Calculated properties

## Ba2SnBi4 [I4/mmm]
r2SCAN+rVV10 results
main component V$_{zz}$ of the EFG tensor at Ba: 5.12 ×10²¹ V/m²
Ba-site field-gradient asymmetry parameter: 0.05
Ba quadrupolar coupling magnitude: 29.2 MHz
highest-frequency Ba NQR line: 14.6 MHz
main component V$_{zz}$ of the EFG tensor at Sn: 20.3 ×10²¹ V/m²
Sn-site field-gradient asymmetry parameter: 0.00

## C$_{48}$H$_{20}$Cl$_4$ [No. 2]
r2SCAN+rVV10 results
calculated direct band gap: 2.28 eV

## CaMg$_3$Al$_8$ [No. 156]
r2SCAN results
interband ε$_2$ at 0.5 eV: 210
interband ε$_2$ at 0.75 eV: 120
interband ε$_2$ at 1 eV: 67
interband ε$_2$ at 1.25 eV: 50
interband ε$_2$ at 1.5 eV: 40
interband ε$_2$ at 2 eV: 26

## Li2Sc2IrPdSn2 [P-4m2]
r2SCAN results
bare plasma frequency ω$_{pl}$: 3.12 eV
rms electron group velocity at E$_F$: 3.94 ×10⁵ m/s
interconnect figure of merit ρλ: 21.2 ×10⁻¹⁶ Ω m²
minimum plasma frequency: 2.84 eV
ω$_p$,max: 3.25 eV
resistivity × MFP along the best axis: 19.3 ×10⁻¹⁶ Ω m²

## ScNi$_6$Sn$_6$ [No. 191]
r2SCAN results
Ni quadrupolar coupling magnitude: 7.40 MHz
highest-frequency Ni NQR line: 4.12 MHz

## Mg$_2$IrGa$_3$ [No. 194]
r2SCAN results
nearest-neighbour Ga–Ga distance: 2.57 Å
d$_{NN}$(Ir–Ga): 2.60 Å
d$_{NN}$(Mg–Ga): 2.98 Å

## RbNa$_2$Au$_3$As$_2$ [No. 166]
r2SCAN+rVV10 results
conduction-band effective mass: 0.22 m_e

## Mn$_2$RhTe$_6$ [No. 162]
r2SCAN+rVV10 results
⟨V$_{Bader}$⟩(Mn): 12.4 Å³
⟨V$_{Bader}$⟩(Rh): 17.6 Å³
⟨V$_{Bader}$⟩(Te): 31.4 Å³

## ZnInGaS$_4$ [No. 82]
r2SCAN results
m$_h$* (ab plane): 1.3 m_e
effective mass of holes in the c direction: 1.1 m_e

## LaAcH6 [R-3m]
r2SCAN results
conduction-band effective mass: 0.74 m_e

## V$_4$Mo$_2$Ru$_3$ [No. 164]
r2SCAN results
E$_f$: -0.2 eV/atom

## Hg$_3$CrO$_4$S$_2$ [No. 14]
r2SCAN results
d$_{NN}$(Cr–O): 1.64 Å
d$_{NN}$(Hg–S): 2.39 Å

## NbCoRuZn [F-43m]
r2SCAN results
average net Bader charge per Nb atom: 1.21 e
average net Bader charge per Co atom: -0.39 e
average net Bader charge per Ru atom: -0.96 e
average net Bader charge per Zn atom: 0.14 e

## Cu$_3$V$_4$Te$_8$ [No. 160]
r2SCAN results
d$_{NN}$(Cu–Te): 2.52 Å
d$_{NN}$(V–Te): 2.69 Å

## Ba2ZnGa5 [Cmcm]
r2SCAN results
optical dielectric constant (real part, 633 nm): 4.4
absorptive part ε$_2$ of the complex permittivity for 633 nm light: 22

## Na$_2$RuO$_3$ [No. 12]
r2SCAN results
effective mass of electrons at an angle of 2° to the crystallographic a axis: 9.7 m_e
m$_e$* along b: 30 m_e
electron effective mass m$_e$* at 2° from the (001) normal: 31 m_e

## Sc$_2$MgAl$_5$ [No. 38]
r2SCAN results
⟨V$_{Bader}$⟩(Sc): 12.4 Å³
⟨V$_{Bader}$⟩(Mg): 6.3 Å³
⟨V$_{Bader}$⟩(Al): 22.4 Å³

## CsRbV$_2$Cl$_8$ [No. 148]
r2SCAN+U+rVV10 shifted to the HSE06 gap results
threshold energy for direct absorption of 1 per micrometer: 3.62 eV
calculated absorption edge offset above E$_g$: 0.03 eV
threshold energy for direct absorption of 10 per micrometer: 3.75 eV
absorption coefficient at 589 nm from direct transitions: 0.00 per μm
ideal solar cell efficiency for a 0.5 μm thick absorber with direct absorption only: 0.8 %

## K$_2$Tl$_2$CrCl$_6$ [No. 12]
r2SCAN+U+rVV10 results
Cr-projected spin moment magnitude from a calculation with spin-orbit coupling: 3.47 μ_B
total spin magnetic moment with spin-orbit coupling: 4.00 μB per formula unit

## Dy$_4$PdGa$_{12}$ [No. 229]
r2SCAN results
E$_f$: -0.7 eV/atom

## YTa$_3$O$_9$ [No. 11]
r2SCAN results
volume: 12 Å³/atom

## Cs$_3$RbMn$_2$Cl$_8$ [No. 164]
r2SCAN+U+rVV10 results
in-plane electron effective mass m*$_{ab}$: 0.51 m_e
electron effective mass along [001]: 0.57 m_e

## ZnMn2F6 [P42/mnm]
r2SCAN+U results
main component V$_{zz}$ of the EFG tensor at Zn: 2.12 ×10²¹ V/m²
Zn-site field-gradient asymmetry parameter: 0.13
Zn quadrupolar coupling magnitude: 6.26 MHz
highest-frequency Zn NQR line: 1.87 MHz
main component V$_{zz}$ of the EFG tensor at Mn: 2.60 ×10²¹ V/m²
Mn-site field-gradient asymmetry parameter: 0.04

## C$_9$H$_{11}$BrN$_2$O$_3$ [No. 2]
r2SCAN+rVV10 results
⟨V$_{Bader}$⟩(C): 8.3 Å³
⟨V$_{Bader}$⟩(H): 5.5 Å³
⟨V$_{Bader}$⟩(O): 17.4 Å³
⟨V$_{Bader}$⟩(N): 12.1 Å³
⟨V$_{Bader}$⟩(Br): 34.5 Å³